Crystal, Symmetry, Case, Method, Mean atomic volume [Å³/atom]
IrCo8, "I4/mmm, no. 139", pressurized to 4 GPa, PET-OMat-S (machine-learned potential), 11.0
Ba2Ag4In3Ga, "P-4m2, no. 115", -, DFT (PBEsol), 25.2